Computed values

trigonal YAl3N4 (P3m1), carbon on the nitrogen site (site 2 of 4), 1 of 16 replaced | DFT (PBEsol) (remark: doubtful: it includes the strain energy of another functional's geometry) | ΔE_sub 4.59 eV
orthorhombic Ga2AlP2Sb (Imm2), germanium on the gallium site (next to 2 P and 2 Sb), 1-in-10 doping, with -2.25% equibiaxial strain parallel to (001), a {001} plane of the underlying tetragonal lattice | DFT-LDA (remark: doubtful: it includes the strain energy of another functional's geometry) | ΔE_sub 1.36 eV
rhombohedral RuCo3GeSi3 (R3), iron on the ruthenium site, 1 of 4 replaced | DFT (r2SCAN) (remark: doubtful: it includes the strain energy of another functional's geometry) | ΔE_sub 0.73 eV
trigonal WMoSSe3 (P3m1), bismuth on the sulfur site, 1 of 4 replaced | PBE+D3(BJ) | ΔE_sub 2.53 eV